DFT results

With HSE06, we obtain for Ni1 O4 Pt1 (space group P-3m1) (uniaxial [0001] strain of -2%) a calculated band gap E_g of 1.2 eV.

With LDA, we obtain for Ge2 Ni3 Ru1 Si2 (space group Amm2) a calculated band gap E_g of 0.0 eV.

Calculations on B2 N1 P1 (space group I-42d) with GLLB-SC yield a calculated band gap E_g of 3.6 eV.

With r2SCANh, we obtain for SrLu2HfO6 (space group R-3) (+2% biaxial strain in the (0001) plane) a calculated band gap E_g of 5.1 eV.

Calculations on Cs1 K1 Se1 Te1 (space group P3m1) with mTASK yield a calculated band gap E_g of 2.1 eV.

Calculations on BaSiO3 (space group P212121) (-1.2% biaxial strain in the (100) plane) with PBEsol yield a calculated band gap E_g of 4.8 eV.

With HISS, we obtain for Nb1 Ru4 Ta1 (space group P-3m1) (lattice fixed to that of TaNbCo4) a calculated band gap E_g of 0.0 eV.

With PBEsol+SOC, we obtain for Ag3 Pd2 Ti3 (space group R-3m) a calculated band gap E_g of 0.0 eV.